First-principles data

MoRe3O12 [Pmmm], vanadium substitutional on Re (site 1 of 2), 1/6 substitution
functional: r2SCAN meta-GGA
electronic DOS in a window of about ±0.4 eV centered on the Fermi energy: 0.167 states/eV per atom

LaCuO3 [Imma], neutral O vacancy (5-fold site), 40-atom cell
functional: HSE12s
electronic DOS in a window of about ±0.4 eV centered on the Fermi energy: 0.103 states/eV per atom

Sn3Pt2 [P6_3/mmc], Ru substitutional on Sn (RuSn) (10-fold site), Ru doping level: 16.7%
functional: DFT (PBEsol)
electronic DOS in a window of about ±0.4 eV centered on the Fermi energy: 0.628 states/eV per atom

PbIn9Ag2 [P1], middle pair
functional: DFT (PBEsol)
electronic DOS in a window of about ±0.4 eV centered on the Fermi energy: 0.426 states/eV per atom

Hf3Ti3GeSi2 [P31m]
functional: HSE06 hybrid DFT
electronic DOS in a window of about ±0.4 eV centered on the Fermi energy: 0.419 states/eV per atom

La2IrPd [Fm-3m]
functional: DFT (PBEsol)
electronic DOS in a window of about ±0.4 eV centered on the Fermi energy: 0.605 states/eV per atom

Zn2Pd4Pt2TaSc7 [Cm], middle pair
functional: DFT (PBEsol)
electronic DOS in a window of about ±0.4 eV centered on the Fermi energy: 0.773 states/eV per atom

SrCa2Zn9 [C2/m], Na substituting for Ca, 1 in 6
functional: r2SCAN meta-GGA
electronic DOS in a window of about ±0.4 eV centered on the Fermi energy: 0.379 states/eV per atom

Hf3ZrRh2 [P4/mmm], neutral Zr-on-Hf antisite (13-fold site), 24-atom cell
functional: vdW-DF3-opt1
electronic DOS in a window of about ±0.4 eV centered on the Fermi energy: 0.853 states/eV per atom

Y2Co3Ge [R-3m], Zr substituting for Y, 1 in 8
functional: r2SCAN+SOC
electronic DOS in a window of about ±0.4 eV centered on the Fermi energy: 1.000 states/eV per atom

Al11Hf5 [P4mm], neutral H interstitial (H_i), 32-atom simulation cell
functional: vdW-DF3-opt1
electronic DOS in a window of about ±0.4 eV centered on the Fermi energy: 0.355 states/eV per atom

Mo2MgSi2 [P4/mbm], neutral Mo vacancy defect (VMo), 30-atom simulation cell
functional: r2SCAN-L
electronic DOS in a window of about ±0.4 eV centered on the Fermi energy: 0.318 states/eV per atom

Rh2CoAl4 [P4/mmm], neutral Rh-on-Co antisite, 28-atom cell
functional: r2SCAN+rVV10
electronic DOS in a window of about ±0.4 eV centered on the Fermi energy: 0.407 states/eV per atom

Pd2CuIn [P3m1]
functional: r2SCAN+SOC
electronic DOS in a window of about ±0.4 eV centered on the Fermi energy: 0.508 states/eV per atom

AgCoBa2N [P4/mmm], Cl substitutional on N (ClN), 1/6 substitution
functional: HSE06 hybrid DFT
electronic DOS in a window of about ±0.4 eV centered on the Fermi energy: 0.393 states/eV per atom

Ga6Y2La [P-31m]
functional: r2SCAN meta-GGA
electronic DOS in a window of about ±0.4 eV centered on the Fermi energy: 0.398 states/eV per atom

Hf2TaRu [P4/mmm], Sc substituting for Hf, 1 in 16
functional: HSE12s
electronic DOS in a window of about ±0.4 eV centered on the Fermi energy: 0.654 states/eV per atom

Ni5CoSi6 [Pmm2], neutral Si vacancy defect (VSi) (site 4 of 6), 48-atom simulation cell
functional: r2SCAN+rVV10
electronic DOS in a window of about ±0.4 eV centered on the Fermi energy: 0.234 states/eV per atom
DOS spin polarization near E_F: -9.43 %
cell spin magnetic moment: 2.886 Bohr magnetons
highest spin magnetic moment among all atomic sites: 1.566 Bohr magnetons

Ag2MgBa2 [P4/mbm], neutral Mg vacancy defect (VMg), 30-atom simulation cell
functional: HSE06 hybrid DFT
electronic DOS in a window of about ±0.4 eV centered on the Fermi energy: 0.630 states/eV per atom

Mo2Si5C7 [R3m], In substitutional on Mo (InMo) (site 2 of 2), In doping level: 25%
functional: DFT (PBEsol)
electronic DOS in a window of about ±0.4 eV centered on the Fermi energy: 0.220 states/eV per atom

K2Mo3As3 [P-6m2], Ta substituting for Mo (site 2 of 2), 1 in 12
functional: HSE06 hybrid DFT
remark: doubtful: the cell isn't fully relaxed
electronic DOS in a window of about ±0.4 eV centered on the Fermi energy: 0.269 states/eV per atom

Ni4Fe3Mn [P2/m]
functional: DFT (PBEsol)
electronic DOS in a window of about ±0.4 eV centered on the Fermi energy: 1.059 states/eV per atom
DOS spin polarization near E_F: 7.46 %
highest spin magnetic moment among all atomic sites: 2.541 Bohr magnetons

TiNi2CuAl2 [Amm2], neutral Cu-on-Ti antisite, 24-atom cell
functional: r2SCAN meta-GGA
electronic DOS in a window of about ±0.4 eV centered on the Fermi energy: 0.573 states/eV per atom

GaPt2Fe [I4/mmm]
functional: r2SCAN-L
electronic DOS in a window of about ±0.4 eV centered on the Fermi energy: 0.579 states/eV per atom
DOS spin polarization near E_F: -57.74 %
highest spin magnetic moment among all atomic sites: 3.012 Bohr magnetons

InAu4Cu4 [Cm]
functional: DFT (PBEsol)
electronic DOS in a window of about ±0.4 eV centered on the Fermi energy: 0.299 states/eV per atom

Sn3Ta2Se10 [P-1], neutral Se-on-Sn antisite (SeSn) (site 2 of 2), 30-atom simulation cell
functional: HSE06+D3(BJ)
electronic DOS in a window of about ±0.4 eV centered on the Fermi energy: 0.172 states/eV per atom

Au4Ti [C2/m], Co substitutional on Au (CoAu), 1/24 substitution
functional: r2SCAN meta-GGA
electronic DOS in a window of about ±0.4 eV centered on the Fermi energy: 0.405 states/eV per atom

W4NbS8Se2 [Cm]
functional: r2SCAN meta-GGA
electronic DOS in a window of about ±0.4 eV centered on the Fermi energy: 0.237 states/eV per atom

AlNi2Nb [P6_3/mmc]
functional: r2SCAN+SOC
electronic DOS in a window of about ±0.4 eV centered on the Fermi energy: 0.522 states/eV per atom

2H-NbTe2 [P63/mmc], neutral Te interstitial, 24-atom cell
functional: DFT-LDA
electronic DOS in a window of about ±0.4 eV centered on the Fermi energy: 0.487 states/eV per atom

PtCoSe4 [P1]
functional: r2SCAN meta-GGA
electronic DOS in a window of about ±0.4 eV centered on the Fermi energy: 0.371 states/eV per atom

Cu2PS4 [I-42m], Se substitutional on P (SeP), 1/8 substitution
functional: MS0
electronic DOS in a window of about ±0.4 eV centered on the Fermi energy: 0.700 states/eV per atom